DFT results

With GGA-PBEsol, we obtain for Sn/Pt(111) (single adatom, B step, triangular microfacet) a first-neighbour Pt distance at the step foot of 2.69 Å, an adatom Bader charge at the step's foot of 0.80 e and a Hirshfeld local magnetic moment magnitude at the bottom of the step of 0.00 μB.